Computed values

Within LDA, S substituting for Te in MnTe2 (Pa-3) (1 in 16) is found to have an electronic DOS in a window of about ±0.4 eV centered on the Fermi energy of 0.912 states/eV per atom, a near-EF spin polarization of -75.77 %, a net spin magnetization integrated over the cell of 8.358 μB and a largest on-site spin moment of 1.471 μB.